First-principles data

We ran LDA on a neutral Th vacancy in ThSc3As4 (Pm-3m) (32-atom cell) and found that its density of electronic states g(E) within roughly 0.4 eV on either side of the Fermi level is 0.262 states/eV per atom.

When the neutral point defect V_{Mg} in ordered Mg0.25Zn0.75O (Amm2) (32-atom supercell) is calculated with PBE, the net spin magnetic moment per cell is 1.999 μB and the max. atomic spin moment ms is 0.250 μB.

When Y3InN4 (Pm-3m) is calculated with PBEsol, the atomic volume is 13.9 Å³/atom.

We ran PBEsol on the (11-20) surface of ScAlO3 (R3c) (thickness t = 5.1 Å) and found that its γ_surf is 1.55 J m-2.

When NbWS4 (Cm) is calculated with LDA (remark: doubtful: it includes the strain energy of another functional's geometry), the ΔEf is -1.14 eV per atom.

When the (001) surface of ZrS2 (P21/c) (thickness t = 6.2 Å) is calculated with PET-MAD-S 1.6+D3(BJ) (machine-learned potential), the γ_surf is 0.79 J m-2.

We ran PBE on the (110) surface of cubic VFeSb (thickness t = 10.1 Å) (remark: doubtful: it includes the strain energy of another functional's geometry) and found that its γ_surf is 1.81 J m-2.

We ran r2SCAN on KLaTi2O6 (I-42m) and found that its atomic volume is 11.9 Å³/atom.